First-principles data

According to r2SCAN+rVV10, SiO(SO3) (Pnma) has a mass per unit volume of 2.54 g/cm³, an E_hull (compound itself excluded from the hull) of 104 meV/atom and a cohesive energy Ec of 5.15 eV per atom.